Formula; System; Theory; Remark; Result
bare α-Al2O3(0001) slab; ordered monolayer of the sulfonic acid C12H26O3S (R-SO3H → RSO3* + H*, R = dodecyl, H* on a surface anion); rev-vdW-DF2; this kind of calculation missed its lab check; grafting density giving the lowest per-molecule energy (of 2.56, 3.41 and 5.11) 3.41 molecules/nm²
(111) face of Si with one Si–H bond per top-layer atom; ordered monolayer of the alkene C6H12 (Si-H* + R-CH=CH2 → Si-CH2CH2R*, R = butyl); rev-vdW-DF2; this kind of calculation missed its lab check; grafting density giving the lowest per-molecule energy (of 3.13, 3.91 and 5.21) 3.91 molecules/nm²